Calculated properties

hexagonal BrCl3Zr2 (P-6m2, no. 187) by r²SCAN+rVV10 → conduction-band density-of-states effective mass 2.5 mₑ, electron effective density of states (Nc) at room temperature 1e+20 cm^-3, energy difference between the first and second conduction bands 0.00 eV, hole effective mass m_h* 0.68 mₑ, valence-band density-of-states effective mass 1.3 mₑ, valence band effective density of states N_v at room temperature 3.6e+19 cm^-3
orthorhombic BFMg2O3 (Pnma, no. 62) by DFT-r2SCAN → conduction-band density-of-states effective mass 0.48 mₑ, electron effective density of states (Nc) at room temperature 8.3e+18 cm^-3, energy difference between the first and second conduction bands 1.36 eV, hole effective mass m_h* 9.4 mₑ, valence-band density-of-states effective mass 18 mₑ, valence band effective density of states N_v at room temperature 2e+21 cm^-3
monoclinic AcLiO5Te (C2/c, no. 15) by DFT-r2SCAN → conduction-band density-of-states effective mass 0.58 mₑ, electron effective density of states (Nc) at room temperature 1.1e+19 cm^-3, energy difference between the first and second conduction bands 1.51 eV, hole effective mass m_h* 3.9 mₑ, valence-band density-of-states effective mass 8.0 mₑ, valence band effective density of states N_v at room temperature 5.7e+20 cm^-3
stannite Cu2CdSnS4 (I-42m) by DFT-r2SCAN → conduction-band density-of-states effective mass 0.087 mₑ, electron effective density of states (Nc) at room temperature 6.4e+17 cm^-3, energy difference between the first and second conduction bands 1.90 eV, hole effective mass m_h* 0.90 mₑ, valence-band density-of-states effective mass 1.7 mₑ, valence band effective density of states N_v at room temperature 5.8e+19 cm^-3
monoclinic C6HOF5 (P21/c, no. 14) by r²SCAN+rVV10 → conduction-band density-of-states effective mass 0.64 mₑ, electron effective density of states (Nc) at room temperature 1.3e+19 cm^-3, energy difference between the first and second conduction bands 0.81 eV, hole effective mass m_h* 11 mₑ, valence-band density-of-states effective mass 15 mₑ, valence band effective density of states N_v at room temperature 1.4e+21 cm^-3
Rb3(O2)F2 (Immm) by DFT-r2SCAN → conduction-band density-of-states effective mass 17 mₑ, electron effective density of states (Nc) at room temperature 1.7e+21 cm^-3, energy of the next same-spin conduction band above the lowest conduction band 2.79 eV, energy offset to the CBM of the other spin channel 2.77 eV, hole effective mass m_h* 8.4 mₑ, valence-band density-of-states effective mass 12 mₑ
C10H7ClN2O2 (P21) by r²SCAN+rVV10 → conduction-band density-of-states effective mass 5.6 mₑ, electron effective density of states (Nc) at room temperature 3.3e+20 cm^-3, energy difference between the first and second conduction bands 0.00 eV, hole effective mass m_h* 7.9 mₑ, valence-band density-of-states effective mass 8.0 mₑ, valence band effective density of states N_v at room temperature 5.7e+20 cm^-3
orthorhombic As2BaCdRb2 (Pmc21, no. 26) by r²SCAN+rVV10 → conduction-band density-of-states effective mass 0.15 mₑ, electron effective density of states (Nc) at room temperature 1.4e+18 cm^-3, energy difference between the first and second conduction bands 1.32 eV, hole effective mass m_h* 1.2 mₑ, valence-band density-of-states effective mass 1.7 mₑ, valence band effective density of states N_v at room temperature 5.4e+19 cm^-3
trigonal Br6LiPuSr (P-31c, no. 163) by r²SCAN+rVV10 → conduction-band density-of-states effective mass 20 mₑ, electron effective density of states (Nc) at room temperature 2.2e+21 cm^-3, energy of the next same-spin conduction band above the lowest conduction band 0.00 eV, energy offset to the CBM of the other spin channel 1.66 eV, valence-band density-of-states effective mass 24 mₑ, valence band effective density of states N_v at room temperature 3e+21 cm^-3
orthorhombic Bi2CdK2Sr (Pmc21, no. 26) by r²SCAN+rVV10 → conduction-band density-of-states effective mass 0.046 mₑ, electron effective density of states (Nc) at room temperature 2.5e+17 cm^-3, energy difference between the first and second conduction bands 1.07 eV, hole effective mass m_h* 0.48 mₑ, valence-band density-of-states effective mass 0.82 mₑ, valence band effective density of states N_v at room temperature 1.9e+19 cm^-3
rhombohedral DyNd3S8Tl4 (R-3m, no. 166) by r²SCAN+rVV10 → conduction-band density-of-states effective mass 1.2 mₑ, electron effective density of states (Nc) at room temperature 3.3e+19 cm^-3, energy difference between the first and second conduction bands 0.10 eV, hole effective mass m_h* 0.36 mₑ, valence-band density-of-states effective mass 0.38 mₑ, valence band effective density of states N_v at room temperature 5.8e+18 cm^-3
KNaCeCl6 (P-31c) by r²SCAN+rVV10 → conduction-band density-of-states effective mass 43 mₑ, electron effective density of states (Nc) at room temperature 7e+21 cm^-3, energy difference between the first and second conduction bands 0.00 eV, hole effective mass m_h* 17 mₑ, valence-band density-of-states effective mass 23 mₑ, valence band effective density of states N_v at room temperature 2.8e+21 cm^-3